Calculated properties

Ga3AlPSb3 (Cm, No. 8) by vdW-DF-cx (remark: doubtful: it includes the strain energy of another functional's geometry) => E_f -0.17 eV atom⁻¹
LiAlSiSe4 (I-4, No. 82) by hybrid DFT (HSE06) => E_f -0.91 eV atom⁻¹
YAuNiGe2 (I-4m2, No. 119) by WC (remark: doubtful: it includes the strain energy of another functional's geometry) => E_f -0.55 eV atom⁻¹
Ba2Sr2Cd4Si3Ge (I4mm, No. 107) by DFT (LDA) => E_f -0.46 eV atom⁻¹
HfZr4Se10 (P-3m1, No. 164) by rVV10 => E_f -1.31 eV atom⁻¹
W3MoS7O (Pm, No. 6) by HSE06+D3(BJ) => E_f -1.09 eV atom⁻¹
Hf3NbC4 (P4/mmm, No. 123) by SCAN => E_f -0.99 eV atom⁻¹
Sc3SbTe2 (Immm) by DFT (PBEsol) => E_f -1.13 eV atom⁻¹